Q: What does r²SCAN+rVV10 give for triclinic V$_2$Mo$_2$O$_{11}$ (P1, no. 1)?
A: The formation energy from the elements is -2.25 eV atom⁻¹.

Q: What does r²SCAN give for HfTa2ON4 (Cmcm)?
A: The formation energy from the elements is -1.81 eV atom⁻¹.

Task: estimate the r²SCAN+rVV10 result for cubic Sn$_3$Ge$_4$Si (P-43m, no. 215).
Answer: formation energy from the elements 0.06 eV atom⁻¹

Q: What does r²SCAN+rVV10 give for YIrTe (F-43m)?
A: The formation energy from the elements is -1.00 eV atom⁻¹.

Q: What does PBE0 give for orthorhombic Si$_2$(CN$_2$)N$_2$ (Aea2, no. 41)?
A: The formation energy from the elements is -0.69 eV atom⁻¹.

Q: What does r²SCAN give for tetragonal MgBeSi$_2$P$_4$ (I-4, no. 82)?
A: The formation energy from the elements is -0.44 eV atom⁻¹.

Q: What does r²SCAN+U give for tetragonal Na$_2$BaCoO$_4$ (I-42m, no. 121)?
A: The formation energy from the elements is -1.80 eV atom⁻¹.

Task: estimate the r²SCAN result for hexagonal ScNbB$_4$ (P6/mmm, no. 191).
Answer: formation energy from the elements -0.95 eV atom⁻¹